Calculated properties

Task: estimate the r2SCAN molecular dynamics result for the recoil ejection of SiI from the surface of Si(100)-(2×1):H surface (one H per dimer atom) after substitution of I for H at 3.4 sites/nm² (kick along the outward normal to the group SiI as a whole, which has 3 Si-Si bonds to the surface and whose Si lies 2.27 Å below the highest atom, 1.18 nm² cell at 0 K, one trajectory after a recoil of 31.27 eV, the departing fragment being the kicked atoms with any ligands that hung on them, less any that have broken away).
Answer: F_restore on the departing fragment, t = 8.52 fs 3.35 eV/Å, F_restore on the departing fragment, t = 17.23 fs 4.50 eV/Å, F_restore on the departing fragment, t = 26.04 fs 3.73 eV/Å, F_restore on the departing fragment, t = 34.98 fs 2.59 eV/Å, F_restore on the departing fragment, t = 44.04 fs 1.84 eV/Å and F_restore on the departing fragment, t = 53.25 fs 1.72 eV/Å

Task: estimate the r2SCAN molecular dynamics result for the recoil ejection of HfBr from the surface of (001) face of monoclinic HfO₂, reconstructed while bare and then modified by replacing O with 2 Br at 0.9 per nm² (kick along the outward normal to the group HfBr as a whole with ligands that it shared with its neighbours, which has 4 Hf-O and 1 Hf-Br bonds to the surface and whose Hf lies 1.93 Å below the highest atom, 1.06 nm² cell at 0 K, one trajectory after a recoil of 22.05 eV, the departing fragment being the kicked atoms with any ligands that hung on them, less any that have broken away).
Answer: F_restore on the departing fragment, t = 118.91 fs 2.35 eV/Å, F_restore on the departing fragment, t = 142.34 fs 4.64 eV/Å, F_restore on the departing fragment, t = 175.34 fs 1.91 eV/Å, F_restore on the departing fragment, t = 211.34 fs -0.74 eV/Å and F_restore on the departing fragment, t = 250.34 fs 0.72 eV/Å